Calculated properties

Crystal, Space group, Case, Theory, Result
C10H16F6N10O2Si, "P-1, triclinic", -, HSE06, calculated band gap 4.53 eV
ZrTaV2Ge2, "P4mm, tetragonal", -, r2SCAN, mean Bader charge (Zr) 1.42 e; mean Bader charge (Ta) 0.71 e; mean Bader charge (V) 0.57 e; mean Bader charge (Ge) -1.64 e
SrP7, "P21/c, monoclinic", -, r2SCAN, mean Bader charge (Sr) 1.50 e; mean Bader charge (P) -0.21 e
C36H34O4, P-1, -, r2SCAN+rVV10, nearest neighbours (C–H) 1.08 Å; nearest neighbours (C–O) 1.22 Å; nearest neighbours (C–C) 1.37 Å
SrRuO3 (monostrontium ruthenate), "C2221, orthorhombic", Mössbauer hyperfine parameters of 99Ru, r2SCAN, isomer shift against Ru metal (Ru) -0.27 mm/s; quadrupole coupling (Ru) 0.47 mm/s; field gradient Vzz (Ru) 6.09 ×10²¹ V/m²; field gradient's asymmetry (Ru) 0.37
Ta5CrFe4, "P4/mmm, tetragonal", -, r2SCAN, volume 14.4 Å³ per atom
SrCu7Zn5, "Imm2, orthorhombic", -, r2SCAN, absorption of a small sphere in water (400 to 700 nm) 21 μm²/μm³; absorption of a small sphere in water (700 to 1350 nm) 2.4 μm²/μm³
SrCePd2Sn4, "Amm2, orthorhombic", -, r2SCAN, net moment 0.00 μB per atom
Fe4CoRhSi2, P-4m2, -, r2SCAN, nearest neighbours (Fe–Co) 2.41 Å; nearest neighbours (Fe–Fe) 2.41 Å; nearest neighbours (Fe–Si) 2.43 Å; nearest neighbours (Rh–Si) 2.48 Å
Sr2AuTe, "Cmcm, orthorhombic", -, r2SCAN+rVV10, states at the Fermi level per eV per atom of its element (Sr 4d) 0.51; states at the Fermi level per eV per atom of its element (Au 5d) 0.036; states at the Fermi level per eV per atom of its element (Te 5s) 0.005; states at the Fermi level per eV per atom of its element (Te 5p) 0.047
MnCr2GeS6, "R3, rhombohedral", -, r2SCAN shifted to the HSE06 gap, refractive index at 589 nm (across c) 3.18; refractive index at 589 nm (along c) 3.39
Ra2YReO6, "Fm-3m, cubic", -, r2SCAN, nearest neighbours (Re–O) 1.98 Å; nearest neighbours (Y–O) 2.26 Å; nearest neighbours (Ra–O) 3.00 Å